DFT results

When a (100)-oriented film of PdAuSn6Sb2 (approximately 12 Å thick, indexed in the ordered unit cell, with Bi on the outermost Sn sites) is calculated with hybrid DFT (HSE06), the work function is 4.14 eV. When WCr [#74] is calculated with HISS+SOC, the density of states within about 0.2 eV of the Fermi level is 0.319 states/eV per atom and the mean Fermi velocity is 6.303 10⁵ m/s.